formula  symmetry  case  method  remark  result
SrAl₄O₇ (strontium aluminum oxide)  C2/c, #15  zirconium incorporated on the aluminum sublattice (site 1 of 2), 1 of 8 replaced  DFT-LDA  doubtful: differences from other cells or methods may come from unequal k-meshes, smearings or other settings  maximum atom-resolved spin moment 0.409 μB
TlCr₅Se₈ (thallium chromium selenide)  C2/m, #12  neutral vacant selenium site (site 4 of 4), supercell size: 28 atoms  r2SCAN meta-GGA  -  mean outward NN displacement Δr around the defect 0.120 angstrom; maximum change in position of a host atom 0.601 angstrom
Cs₂VF₄ (cesium vanadium fluoride)  I4/mmm, #139  oxygen incorporated on the fluorine sublattice (next to 1 V), 1 of 20 replaced  r2SCAN meta-GGA  not the ground state  net μ_spin per cell 14 μB
InGaAl₄As₆ (indium gallium aluminum arsenide)  Cm, #8  -  PET-OMAD-S (machine-learned potential)  -  polycrystalline transverse sound velocity 2.786 km s⁻¹; Debye temperature from elastic constants 321.6 K